Simulation summary

crystal, space group, functional, electron band mass [m₀]
CsSrCO3F, P-6m2, GLLB-SC, 0.55